Calculated properties

RbCeNiF₆ in P3̄1c
functional: r²SCAN+U
net magnetic moment: 0.33 μB per atom

Sc₅Al₃ in C2/m
functional: r²SCAN
net magnetic moment: 0.04 μB per atom

AgNi(O₂)₂ in P1̄
functional: r²SCAN+U
net magnetic moment: 0.00 μB per atom

Hf₄NiIr₃ in I4/mmm
functional: r²SCAN
net magnetic moment: 0.04 μB per atom

Tl₂CoCl₂F₂ in C2/m
functional: r²SCAN+U+rVV10
net magnetic moment: 0.00 μB per atom

BaAgCuF6 in P312
functional: r²SCAN
net magnetic moment: 0.22 μB per atom

Sc₃InAl₂ in P4/mmm
functional: r²SCAN
net magnetic moment: 0.00 μB per atom

Sc2CoIr in P4/mmm
functional: r²SCAN
net magnetic moment: 0.07 μB per atom

SrNb₁₀SiO₁₉ in P6₃
functional: r²SCAN
net magnetic moment: 0.00 μB per atom

FrAm(SO₄)₂ in P1̄
functional: r²SCAN
net magnetic moment: 0.50 μB per atom

SrAg₂NpCl₈ in P1̄
functional: r²SCAN+rVV10
net magnetic moment: 0.25 μB per atom

double perovskite Gd₂MgIrO₆
functional: r²SCAN
net magnetic moment: 1.30 μB per atom

Ti₃IrPtIn₃ in P6̄
functional: r²SCAN
net magnetic moment: 0.01 μB per atom

Y₁₂Co₅Al in Immm
functional: r²SCAN
net magnetic moment: 0.00 μB per atom

CrIr₅ in P6̄2m
functional: r²SCAN
net magnetic moment: 0.00 μB per atom

Ni₃Pd₇ in C2/m
functional: r²SCAN
net magnetic moment: 0.53 μB per atom